Simulation summary

1. K segregated at the Σ7 (321)[-111] symmetric tilt grain boundary in fcc Au, most stable site, one solute atom per 0.95 nm²: DFT-r2SCAN shortest K–Au interatomic distance involving the solute 3.02 Å, Bader partial charge of the K impurity atom 0.73 e, K solute Voronoi volume 22.4 Å3